formula  symmetry  system  method  specific capacity Q for Ag at potentials ≥ 0.05 V [mAh/g]
tetragonal BiCuOTe  P4/nmm  metal: Ag, role: anode  r²SCAN+rVV10  0